DFT results

compound	space group	system	functional	remark	result
K3Na2AuO2Te	P-4m2	-	RS-DDH+SOC	-	calculated smallest valence-to-conduction band gap at the same k-point 3.788 eV
C$_6$H$_{16}$O$_{14}$	P$\bar{1}$	-0.5% biaxial strain in the (001) plane	HSE06+D3(BJ)	-	calculated smallest valence-to-conduction band gap at the same k-point 7.033 eV; hole eff. mass (directional harmonic avg.) 1.694 m0
Pt1 Se6 Sn1 Ti1	P312	at 2 GPa	r2SCAN+rVV10	doubtful: the gap is so narrow that the bands may be crossed or inverted	calculated smallest valence-to-conduction band gap at the same k-point 0.282 eV
BaTa2S6	C2/m	+1% biaxial strain in the (100) plane	r2SCANh	-	calculated smallest valence-to-conduction band gap at the same k-point 2.182 eV
RbLi3Al4H4	Pm	on the lattice of RbLi3Ga4H4	HSE06	-	calculated smallest valence-to-conduction band gap at the same k-point 0.828 eV
ZnAl$_2$O$_4$ spinel	Fd$\bar{3}$m	+2.4% biaxial strain in the (111) plane	r2SCAN	-	calculated smallest valence-to-conduction band gap at the same k-point 4.292 eV
Ag1 Ba2 Cu1 Sb2	P$\bar{6}$m2	-1% uniaxial strain along [11-20]	B3PW91	-	calculated smallest valence-to-conduction band gap at the same k-point 1.249 eV
Ca2 P4 Si1 Sn1	I$\bar{4}$	on the lattice of Cd2SnSiP4	HSE06	-	calculated smallest valence-to-conduction band gap at the same k-point 2.475 eV
Cd2 Hg1 Te5 Zn2	I$\bar{4}$m2	on the lattice of Mg2HgZn2Te5	HSE06	-	calculated smallest valence-to-conduction band gap at the same k-point 1.483 eV
As1 I1 Te1	C2/m	-	SCAN	-	calculated smallest valence-to-conduction band gap at the same k-point 0.951 eV
Cl6 Ga1 Tl1	C2	-	evGW@r2SCAN	-	calculated smallest valence-to-conduction band gap at the same k-point 5.379 eV; median energy of optical excitations 11.42 eV
Ca2 Cs1 K1 Sb2	P4mm	-	TPSS	-	calculated smallest valence-to-conduction band gap at the same k-point 1.601 eV
Al5 As2 Ga1 P4	Cm	-	LDA	-	calculated smallest valence-to-conduction band gap at the same k-point 1.428 eV
Ca1 La2 O6 Si1	R$\bar{3}$	-	DD-r2SCANH	-	calculated smallest valence-to-conduction band gap at the same k-point 7.239 eV
Ba1 Hf1 S4 Sr1	P2$_1$/m	-	HSE06	-	calculated smallest valence-to-conduction band gap at the same k-point 3.442 eV
BeZnSe2	Cm	+1.6% uniaxial strain along [010]	r2SCAN0	-	calculated smallest valence-to-conduction band gap at the same k-point 4.515 eV
Cd1 La2 O6 Pt1	R$\bar{3}$	-2.4% uniaxial strain along [1-100]	HSE06	-	calculated smallest valence-to-conduction band gap at the same k-point 3.339 eV; strain energy E$_s$ 1.269 meV atom⁻¹; σ$_{uniaxial}$ (tensile > 0) 0.145 GPa
Al2 Ga1 P3	Cc	+1% uniaxial strain along [100]	EV93	-	calculated smallest valence-to-conduction band gap at the same k-point 2.464 eV
ScAgV2O7	C2	-1.6% uniaxial strain along [100]	HSE06	-	calculated smallest valence-to-conduction band gap at the same k-point 3.633 eV; strain energy E$_s$ 1.188 meV atom⁻¹; σ$_{uniaxial}$ (tensile > 0) -1.572 GPa
As3 Cd4 P5	P1	-	HSE06	-	calculated smallest valence-to-conduction band gap at the same k-point 2.267 eV
C6H4BrNO	P21	-	HSE06+D3	doubtful: it relaxed to a cell whose proportions differ from the given one's by over 8%	calculated smallest valence-to-conduction band gap at the same k-point 2.572 eV
Br3 Hg1	C2	-	RS-DDH	-	calculated smallest valence-to-conduction band gap at the same k-point 3.749 eV
C$_{13}$H$_{11}$Br$_2$N$_2$Sb	Cm	-	TASK	-	calculated smallest valence-to-conduction band gap at the same k-point 2.535 eV
C$_4$H$_6$N$_6$O$_3$	C2/c	at 4 GPa	DD-RSH-CAM	-	calculated smallest valence-to-conduction band gap at the same k-point 5.086 eV